Calculated properties

We ran HSE06 on r2SCAN geometries on an In atom (neighbours O at 2.11, 2.18, 2.20, 2.21, 2.33 and 2.49 Å; nearest metal Ga at 3.11 Å; 4.25 Å from the defect) at an O vacancy holding one H (charge 0; as H on metal; the missing O was bonded to 2 In and 1 Ga; nearest metals Ga at 1.9 Å, In at 2.3 Å, Zn at 2.7 Å, In at 2.7 Å and In at 3.6 Å) in InGaZnO4 (amorphous, quench rate = 270 K/ps) (remark: not checked against measurements; a learned potential made the glass; it may ionize in a larger cell; this method's Ga and In couplings were 30 to 70% too small in two measured radicals; the isotropic part lacks core polarization; this form is never the stable one in HSE06) and found that its ¹¹⁵In Fermi contact hyperfine coupling is 200 MHz, its ¹¹⁵In hyperfine coupling tensor principal component (smallest in magnitude) is 197 MHz, its principal ¹¹⁵In hyperfine coupling constant of intermediate magnitude is 197 MHz and its ¹¹⁵In hyperfine coupling tensor principal component (largest in magnitude) is 206 MHz.